Calculated properties

| crystal | case | method | IAO-derived charge on the germanium atom [e] | mean IAO group charge of a coordinated HO$_2$ unit [e] | average IAO charge per hydroxide ligand [e] | IAO charge on the most positive H [e] |
|---|---|---|---|---|---|---|
| [Ge(HO$_2$)$_2$(OH)$_3$]⁻ in aqueous solution | trigonal bipyramidal, singlet, ligand bound by 2 O, protonated at O ×2; ligand, in any protonation state: peroxide | ωB97M-V/SMD//B3LYP-D4 with no outer waters | 1.71 | -0.61 | -0.49 | 0.422 |